DFT results

| Formula | Space group | Case | Theory | Remark | Largest atomic spin magnetic moment [μ_B] |
|---|---|---|---|---|---|
| Cd2EuAs2 | P-3m1, #164 | (0001) slab, d_slab = 21.8 Å | PBEsol | - | 6.781 |
| Ni2MgO3 | P-3m1, #164 | (10-10) slab, d_slab = 7.7 Å | PW91 | - | 1.502 |
| VSnS4 | P2/m | sheet, 2 layers | PBE+D3(BJ) | - | 0.830 |
| W2Mo2S5Se3 | P3m1 | neutral W vacancy (site 1 of 2), 36-atom cell | PBE | - | 0.000 |
| CoMnP | P-62m, #189 | - | r2SCAN | - | 3.115 |
| MnRbSb | P4/nmm, #129 | point defect H_i⁰, 24-atom supercell, -1.5% in-plane biaxial strain, (001)-oriented in the ordered crystal's frame | PBEsol | doubtful | 3.757 |
| ReBa2GeO6 | P-3m1, #164 | - | rSCAN | - | 2.391 |
| O'3-NiNaO2 | - | (100) slab, d_slab = 5.0 Å | vdW-DF-cx | - | 0.623 |
| CuCrS2 | R3m | (11-20) surface, 6.9 Å film | r2SCAN | - | 2.869 |
| ordered Ge0.25Si0.75O2 | Immm, #71 | point defect Bi_Ge, 1 in every 4 substituted | WC | - | 0.223 |
| NiAs-type CrTe | P6_3/mmc, #194 | (11-20) slab, d_slab = 4.0 Å | HSE06 | - | 3.889 |
| Al2RuBiO6 | R3, #146 | - | TPSS | - | 0.765 |